Within PET-OMat-S (machine-learned potential), L12 Cu3Au [Pm-3m] is found to have a lowest zone-center optical phonon frequency (negative if imaginary) of 114.9 cm⁻¹.
Fe2Pt3Pd3 [P4mm] was studied in LAK, where its net spin moment equals 1.18 μB/atom.